Calculated properties

MgPdPb [F-43m] by r2SCAN → cell volume per atom 22 Å3/atom